First-principles data

According to r2SCAN with HSE06 band edges, an O-site vacancy in Zn2Sr2O2SeS (space group P3m1, #156) (1c site (2/3, 1/3, 0.94)) (remark: further charges may be stable) has a no. of unpaired e⁻ (charge +2) of 0.00, a no. of unpaired e⁻ (charge +1) of 1 and a no. of unpaired e⁻ (charge 0) of 0.00. At the DFT-HSE06 level, CuB2S4O16 (-111) (space group P-1, #2) (top layer half a plane of O, then 2 O, B, O, half a plane of O and O, from the bulk band edges) shows an E_vac − E_CBM of 5.8 eV. At the r2SCAN with HSE06 band edges level, Nb on Zr's site in Hf3ZrO8 (space group I-42m) shows a no. of unpaired e⁻ (charge +1) of 0.00, a no. of unpaired e⁻ (charge 0) of 1 and a no. of unpaired e⁻ (charge -1) of 2. According to DFT-HSE06, Al incorporated on the Si sublattice in CdCu2SiTe2Se2 (space group Fmm2, #42) has an acceptor level (0/−) above E_v of 0.04 eV and an acceptor level (0/−) below E_c of 1.14 eV. According to DFT-HSE06, the Br self-interstitial in lithium magnesium bromide (Li2MgBr4) (space group Cmmm, #65) has a donor level (+/0) above E_v of 2.27 eV, a donor level (+/0) below E_c of 3.53 eV, an acceptor level (0/−) above E_v of 2.90 eV and an acceptor level (0/−) below E_c of 2.90 eV. At the r2SCAN with HSE06 band edges level, an In-site vacancy in scandium indium sulfide (ScInS2) (space group R-3m, #166) shows an acceptor level (0/−) above E_v of 0.00 eV and an acceptor level (0/−) below E_c of 0.83 eV. At the DFT-r2SCAN level, GaBaSbO5 (10-2) (space group C2/c, #15) (top layer 2 O, then BaGaSbO, from the bulk band edges) shows an ionization potential (IP) of 6.1 eV. According to r2SCAN+U, cobalt orthogermanate (11-20) (space group R-3m, #166) (top layer half a plane of CoO2, then CoGeO2) has a calculated surface gap of 2.21 eV. At the DFT-r2SCAN level, vanadyl arsenate (101) (space group Pnma, #62) (top layer O, then V) shows a position of filled surface states above the valence band edge of 0.84 eV and a tensile surface stress τ averaged over in-plane directions of 1.2 N/m. According to DFT-r2SCAN, Sc4Se3S2 (001) (space group C2/m, #12) (top layer S, then Sc) has a surface formation energy of 0.6 J m-2. According to DFT-HSE06, an O antisite on the Cl site in SrSn2Cl6·5H2O (space group C2/c, #15) (at (0.14, 0.17, 0.96), Wyckoff 8f) has a transition level (+/−) above E_v of 1.56 eV and a transition level (+/−) below E_c of 3.26 eV. According to r2SCAN+rVV10, GeNTe (023) (space group C2/m, #12) (top layer N, then half a plane of Te and N, from the bulk band edges) has an E_vac − E_CBM of 3.8 eV. At the DD-RSH-CAM level, Li incorporated on the Zn sublattice in hexagonal zinc telluride (space group P63mc, #186) shows an acceptor level (0/−) above E_v of 0.09 eV and an acceptor level (0/−) below E_c of 2.75 eV. Measurements on ZnTe (F-43m) find a defect level above the valence band of 0.06 eV (for Li, acceptor, Zn site, ionization energy) and a defect level above the valence band of 60.5 meV (for Li, acceptor). At the DFT-r2SCAN level, a configurationally random alloy of Mo0.062Ga0.938N (space group P63mc, #186) shows an atomic volume of 12 A^3/atom. At the DFT-r2SCAN level, a neutral Pd vacancy in Heusler ScPd2Sn (space group Fm-3m) (Pd-rich) shows an energy of formation of 1.0 eV. At the r2SCAN with HSE06 band edges level, the vanadium self-interstitial in brannerite cadmium metavanadate (remark: further charges may be stable) shows a zero-phonon line for hole capture in charge state +3 of 1.98 eV, a lattice reorganization energy λ (h⁺ capture, initial q = +3) of 0.75 eV, a mean energy of the phonons coupled to hole capture by a centre of charge +3 of 72 meV, a S (Huang–Rhys, lower bound) for h⁺ capture at q = +3 of 10.4, a classical NMP hole-capture barrier (initial charge state +3) of 0.50 eV and an emission peak energy for radiative hole capture in charge state +3 of 1.23 eV.